First-principles data

| formula | space group | system | theory | remark | mean distance from Cl to 2 Si neighbours (for the defect's Cl, 64-site cell, one k-point) [Å] |
|---|---|---|---|---|---|
| diamond cubic Si | Fd-3m | interstitial Cl, charge +1, C2 symmetry | PBEsol at r2SCAN's lattice | further local modes may be missing | 2.166 |